Simulation summary

When nitrogen on the silicon site in beta-silicon nitride (P63/m) (charge -2, spin 1/2, about C1 symmetry, nucleus: N with 2 N at 1.42 to 1.43 Å, part of the defect and with the most spin) is calculated with PBEsol on HSE06 geometries, the ¹⁴N Fermi contact hyperfine constant is 21.5 MHz, the dipolar hyperfine coupling T of ¹⁴N (A∥ = A_iso + 2T) is 33.7 MHz, the ¹⁴N quadrupole coupling constant e²qQ/h is 4.71 MHz and the spin density integrated over the atom's Voronoi cell is 0.575 electrons.